Calculated properties

1. wurtzite MgTe (space group P6_3mc), (11-20) slab, 6.9 Å slab: r2SCAN+D4 (remark: doubtful: it includes the strain energy of another functional's geometry) surface formation energy 0.44 J m⁻²
2. CoMnP (space group Pnma), (010) slab, 5.1 Å slab: DFT-PBE magnetic moment 1.01 μB per atom